First-principles data

r2SCAN predicts that SrRuAl₁₁ (space group C2/m, No. 12) has a zz component of the Sr electric-field-gradient tensor in its principal axis system of -1.73 ×10²¹ V/m², a Sr quadrupolar asymmetry parameter ηQ of 0.74, a magnitude of the Sr quadrupole coupling constant of 12.8 MHz, a highest-frequency Sr NQR line of 2.03 MHz, a zz component of the Ru electric-field-gradient tensor in its principal axis system of 0.90 ×10²¹ V/m² and a Ru quadrupolar asymmetry parameter ηQ of 0.71. r2SCAN gives BaNi₂P₄ (space group Immm, No. 71) an elastic constant C44 of 49.9 GPa, an elastic constant C55 of 63.3 GPa and an elastic constant C66 of 67.0 GPa.